{"formula": "GdCa2O3", "sg": "P-3m1", "xc": "MACE-MPA-0 (machine-learned potential)", "remark": "not the ground state", "modulus of rigidity (Hill average) [GPa]": 64.01, "Young's modulus (Voigt–Reuss–Hill average) [GPa]": 159.2, "C11 [GPa]": 188.2, "C12 [GPa]": 51.23, "C13 [GPa]": 60.16, "C33 [GPa]": 212.7}